DFT results

compound, system, method, remark, result
"Cl-covered Si0.75Ge0.25(001)-2×1, coherently strained to Si (−1.0% in-plane strain)", "reaction H2(g) + Cl* → H* + HCl(g) (exchange with a surface group; the two bonds swap partners) at a surface Si atom, surface cell area 2.36 nm²", r2SCAN+rVV10, one random arrangement of the alloy, zero-point correction to the activation barrier (from the adsorbed state) 0.05 eV; zero-point correction to the transition-state energy (relative to the separated reactants) 0.08 eV; zero-point correction to the adsorption energy before reaction 0.03 eV; zero-point correction to the reaction energy (from the separated reactants to the separated products) 0.08 eV
clean Si(001)-2x1 with its in-plane lattice constant changed by +1.5%, "reaction Sb (second layer) + Si (top layer) → Sb (top layer) + Si (second layer) (direct exchange between the top two layers; the two bonded atoms swap places directly, with no adatom or vacancy to help), surface cell area 2.44 nm²", r2SCAN+rVV10, a bare dimer is flat rather than buckled in some state; its electronic state is in doubt; on this stretched face a flat dimer may be lower, zero-point correction to the activation barrier -0.03 eV
(111) face of silicon with one hydrogen atom chemisorbed on every outermost atom, "reaction Si-H* + InMe3 → Si-InMe2* + CH4 (ligand exchange on a hydrogen-ended surface), 1.15 nm² surface cell", r2SCAN+rVV10, -, zero-point correction to the activation barrier (from the adsorbed state) -0.01 eV; zero-point correction to the transition-state energy (relative to the separated reactants) 0.00 eV; zero-point correction to the adsorption energy before reaction 0.01 eV; zero-point correction to the reaction energy (from the separated reactants to the separated products) 0.08 eV
Br-covered Ge(111) with one adatom bound to each topmost Ge, "etch step (*Ge)3GeBr + HBr(g) → (*Ge)2GeBr2 + *GeH (HBr breaking the Ge-Ge back bond), 1.25 nm² supercell", r2SCAN+rVV10, -, zero-point correction to the activation barrier (from the adsorbed state) -0.06 eV; zero-point correction to the transition-state energy (relative to the separated reactants) -0.04 eV; zero-point correction to the adsorption energy before reaction 0.02 eV; zero-point correction to the reaction energy (from the separated reactants to the product) 0.06 eV
"Si(001)-(2×1):H surface, apart from the reacting sites", "reaction SbH3(g) → SbH2* + H* (dissociative adsorption) at the two atoms of one dimer (bare Ge and bare Ge), surface cell area 2.36 nm²", r2SCAN+rVV10, -, zero-point correction to the activation barrier (from the adsorbed state) -0.04 eV; zero-point correction to the transition-state energy (relative to the separated reactants) 0.01 eV; zero-point correction to the adsorption energy before reaction 0.05 eV; zero-point correction to the reaction energy (from the separated reactants to the product) 0.07 eV
otherwise hydrogen-terminated 4H-SiC(0001) surface with steps one bilayer high, "reaction CH3* + H* → CH2* + H2(g) (elimination from an adsorbed fragment; the group's H leaves with the other site's H) at an atom of a step's edge and the lower terrace's nearest (C-CH3 and Si-H), surface cell area 2.62 nm²", r2SCAN+rVV10, -, zero-point correction to the activation barrier -0.19 eV; zero-point correction to the reaction energy (to the separated products) -0.29 eV
bare Ir(111), "reaction AlHMe2 → AlMe2* + H* (dissociative adsorption), 1.02 nm² cell", r2SCAN+rVV10, the saddle covers only a later part of the step; the saddle may be that of another motion, zero-point correction to the activation barrier (from the start of the path) -0.01 eV; zero-point correction to the transition-state energy (relative to the separated reactants) 0.08 eV
otherwise clean Si0.25Ge0.75(001) 2×1 surface, "reaction H* + H* → H2(g) (recombinative desorption) at the two atoms of one dimer (Si-H and Si-H), surface cell area 2.51 nm²", r2SCAN+rVV10, one random arrangement of the alloy, zero-point correction to the activation barrier -0.11 eV; zero-point correction to the reaction energy (to the separated products) -0.16 eV
amorphous SiO2 with 4.1 Si-CH3 per nm², "etch step (*O)2Si(CH3)2 + HF(g) → (*O)SiF(CH3)2 + *OH (HF breaking the Si-O back bond), at the Si that starts bonded to O at 1.64, O at 1.65, C at 1.84 and C at 1.85 Å, whose 1.65 Å bond breaks, 1.45 nm² cell", r2SCAN+rVV10, one patch of a glass that a learned potential made; one site of one small amorphous model, zero-point correction to the activation barrier (from the adsorbed state) -0.04 eV; zero-point correction to the transition-state energy (relative to the separated reactants) 0.02 eV; zero-point correction to the adsorption energy before reaction 0.06 eV
H-covered (0001) surface of GaN, "reaction In(CH3)3(g) + H* → In(CH3)2* + CH4(g) (exchange with a surface group; the molecule's C atom bonds to the surface group's H atom, and the rest of the molecule stays on the surface) at a surface Ga atom, 0.75 ML H coverage, 1.05 nm² surface cell", r2SCAN+rVV10, other bonds change too, zero-point correction to the activation barrier (from the start of the path) -0.10 eV; zero-point correction to the transition-state energy (relative to the separated reactants) 0.00 eV
"monolayer MoS2, with one top S in 16 missing", "etch step NF3(g) → F (on 2 Mo) + NF2 (near the surface, with no covalent bond to it) (NF3 breaking its N-F bond), 1.40 nm² supercell", r2SCAN+rVV10, -, zero-point correction to the activation barrier (from the adsorbed state) -0.04 eV; zero-point correction to the transition-state energy (relative to the separated reactants) -0.03 eV; zero-point correction to the adsorption energy before reaction 0.01 eV
clean Si(001)-2x1 with its in-plane lattice constant changed by −1.5%, "reaction As (second layer) + Si (top layer) → As (top layer) + Si (second layer) (direct exchange between the top two layers; the two bonded atoms swap places directly, with no adatom or vacancy to help), surface cell area 2.29 nm²", r2SCAN+rVV10, -, zero-point correction to the activation barrier -0.03 eV; zero-point correction to the reaction energy 0.02 eV
a-InGaZnO4 with 6.9 OH/nm², "reaction O-H* + O-SiH2(NEt2)* → (O)2SiH2* + HNEt2 (later ligand exchange; following O-H* + SiH2(NEt2)2 → O-SiH2(NEt2)* + HNEt2; the grafted Si is bonded to one O of the surface), surface cell area 1.16 nm²", r2SCAN+rVV10, one patch of a glass that a learned potential made, zero-point correction to the activation barrier 0.04 eV
"hydroxylated monoclinic HfO2(-111), with 2.3 terminal OH and 2.3 bridging OH per nm²", "reaction O-H* + SiMe3(NC4H8) → O-SiMe3* + pyrrolidine (first ligand exchange), 1.31 nm² cell", r2SCAN+rVV10, -, zero-point correction to the activation barrier (from the adsorbed state) 0.03 eV; zero-point correction to the transition-state energy (relative to the separated reactants) 0.02 eV; zero-point correction to the adsorption energy before reaction -0.01 eV; zero-point correction to the reaction energy (from the separated reactants to the separated products) 0.05 eV
"fluorinated wurtzite ZnO(10-10), with 11.9 F per nm²", "ligand transfer F* + HBr → Br* + HF, which hands Br to a top Zn atom (originally bonded to 4 F and 1 O), 1.34 nm² cell", r2SCAN+rVV10, "the saddle covers only a later part of the step; the surface is metastable, as it has a lower form", zero-point correction to the activation barrier (from the adsorbed state) 0.06 eV; zero-point correction to the transition-state energy (relative to the separated reactants) 0.11 eV
"bare cubic TaN(100), distorted", "etch step *NH + HCl(g) → Cl (on 1 Ta) + *NH-H (HCl splitting its H-Cl bond; once the site has reacted with 1 HCl), surface unit cell of 1.54 nm²", r2SCAN+rVV10, the ideal slab's distortion is peculiar to this cell, zero-point correction to the activation barrier (from the adsorbed state) -0.07 eV; zero-point correction to the transition-state energy (relative to the separated reactants) -0.02 eV; zero-point correction to the adsorption energy before reaction 0.04 eV; zero-point correction to the reaction energy (from the separated reactants to the product) 0.19 eV
adsorbate-free AlN(10-10), "reaction Be (adatom) + Al (top layer) → Be (top layer) + Al (adatom) (an adatom's exchange into the top layer), surface cell area 1.23 nm²", r2SCAN+rVV10, -, zero-point correction to the activation barrier -0.03 eV; zero-point correction to the reaction energy 0.00 eV
Cu(111) + 1.1 Br nm⁻² (terrace), "etch step *CuBr + *Br → CuBr2(g) (the Cu is an adatom, and takes Br from the terrace), surface unit cell of 0.88 nm²", r2SCAN+rVV10, -, zero-point correction to the activation barrier -0.01 eV
β-Si3N4(0001) with 6.0 NH2 and 6.0 NH per nm², "reaction N-AlMe2* + NH3 → N-AlMe(NH2)* + CH4 (co-reactant's ligand exchange; following N-H* + AlMe3 → N-AlMe2* + CH4; the grafted Al is bonded to one N and two NH2 of the surface), 1.50 nm² cell", r2SCAN+rVV10, -, zero-point correction to the activation barrier (from the adsorbed state) -0.05 eV; zero-point correction to the transition-state energy (relative to the separated reactants) 0.03 eV; zero-point correction to the adsorption energy before reaction 0.08 eV; zero-point correction to the reaction energy (from the separated reactants to the separated products) 0.01 eV
β-ZrF4(100) with one added ZrF4 unit, "ligand transfer F* + Al(CH3)3 → CH3* + AlF(CH3)2, which hands CH3 to the added Zr atom (originally bonded to 6 F), 1.54 nm² cell", r2SCAN+rVV10, -, zero-point correction to the activation barrier (from the adsorbed state) -0.03 eV; zero-point correction to the transition-state energy (relative to the separated reactants) 0.02 eV; zero-point correction to the adsorption energy before reaction 0.06 eV
Re(0001) + 5.7 Cl nm⁻² (terrace), "etch step *ReCl2 + *Cl → ReCl3(g) (the Re is an adatom, and takes Cl from the terrace), surface unit cell of 1.05 nm²", r2SCAN+rVV10, -, zero-point correction to the activation barrier -0.01 eV
amorphous-phase AlOF, "ligand transfer F* + SiCl4 → Cl* + SiFCl3, which hands Cl to a top Al atom (originally bonded to 4 F and 2 O), surface unit cell of 1.39 nm²", r2SCAN+rVV10, one site of one small amorphous model; the starting site has a lower form, zero-point correction to the activation barrier (from the adsorbed state) -0.01 eV; zero-point correction to the transition-state energy (relative to the separated reactants) 0.01 eV; zero-point correction to the adsorption energy before reaction 0.02 eV; zero-point correction to the reaction energy (from the separated reactants to the separated products) 0.00 eV
bare TiN(100), "etch step *Ti + *NH2 + HF(g) → *Ti-F + NH3(g) (HF turning NH2 into NH3; once the site has reacted with 2 HF), 1.16 nm² cell", r2SCAN+rVV10, its electronic state is in doubt; the saddle covers only a later part of the step, zero-point correction to the activation barrier (from the start of the path) -0.03 eV; zero-point correction to the transition-state energy (relative to the separated reactants) 0.12 eV
Pt(111) + 5.6 Cl nm⁻² (terrace), "etch step *PtCl3 + *Cl → PtCl4(g) (the Pt is an adatom, and takes Cl from the terrace), surface unit cell of 1.07 nm²", r2SCAN+rVV10, its electronic state is in doubt, zero-point correction to the activation barrier -0.01 eV